{"formula": "YSr2GeS5", "sg": "Cmc21", "xc": "r²SCAN", "average QTAIM atomic volume of Sr [Å³]": 19.2, "average QTAIM atomic volume of Y [Å³]": 14.8, "average QTAIM atomic volume of Ge [Å³]": 14.8, "average QTAIM atomic volume of S [Å³]": 30.6}
{"formula": "LaSe3", "sg": "Cmcm", "xc": "r2SCAN+rVV10", "average QTAIM atomic volume of La [Å³]": 20.1, "average QTAIM atomic volume of Se [Å³]": 27.2}
{"formula": "NbTa", "sg": "Pm-3m", "xc": "r²SCAN", "average QTAIM atomic volume of Ta [Å³]": 18.9, "average QTAIM atomic volume of Nb [Å³]": 17.2}
{"formula": "Ru2YbGe2", "sg": "I4/mmm", "xc": "r²SCAN", "average QTAIM atomic volume of Yb [Å³]": 16.0, "average QTAIM atomic volume of Ru [Å³]": 19.2, "average QTAIM atomic volume of Ge [Å³]": 17.1}
{"formula": "RuZrY2", "sg": "Imm2", "xc": "r²SCAN", "average QTAIM atomic volume of Y [Å³]": 18.7, "average QTAIM atomic volume of Zr [Å³]": 26.1, "average QTAIM atomic volume of Ru [Å³]": 33.1}
{"formula": "IrScH3", "sg": "Cmcm", "xc": "r²SCAN", "average QTAIM atomic volume of Sc [Å³]": 9.8, "average QTAIM atomic volume of Ir [Å³]": 19.7, "average QTAIM atomic volume of H [Å³]": 4.9}
{"formula": "GaScBa2Se5", "sg": "Cmc21", "xc": "r2SCAN+rVV10", "average QTAIM atomic volume of Ba [Å³]": 26.5, "average QTAIM atomic volume of Sc [Å³]": 11.1, "average QTAIM atomic volume of Ga [Å³]": 14.6, "average QTAIM atomic volume of Se [Å³]": 34.5}
{"formula": "PdFe4Zr5", "sg": "P4/mmm", "xc": "r²SCAN", "average QTAIM atomic volume of Zr [Å³]": 14.8, "average QTAIM atomic volume of Fe [Å³]": 18.6, "average QTAIM atomic volume of Pd [Å³]": 22.2}